compound & case & method & remark & ¹⁷O quadrupolar coupling constant C_Q [MHz] \\
\hline
InGaZnO4 (amorphous, low density, 5.53 g/cm³) & O atom (bonded to 3 In; 1.82 Å from the defect) at an O vacancy holding two H (charge +2; as one H on metal and a hydroxyl; the missing O was bonded to 3 In and 1 Ga; nearest metals Ga at 1.9 Å, In at 2.3 Å, In at 2.4 Å, In at 2.6 Å and In at 3.5 Å) & LAK on r2SCAN geometries & such values missed their lab check; a learned potential made the glass; includes a lasting rearrangement of the glass; the sign means little, as η is near 1 & 3.48 \\